DFT results

AlC₂Nb₃ [P6₃/mmc] by GGA-PBEsol → net moment 0.0 μB/atom
apatite-type Ba₂FLa₃O₁₂Si₃ by HSE → computed least direct gap 6.68 eV
CaPb₃Te₄ [R3̄m] by HSE06 with spin-orbit coupling → excess of the least direct gap over the band gap by HSE06 with spin-orbit coupling 0.00 eV, narrowing of HSE06's band gap by spin-orbit coupling 0.94 eV
(211) BaMn₄O₈ surface [I4/m] by r²SCAN → surface energy 0.9 J/m2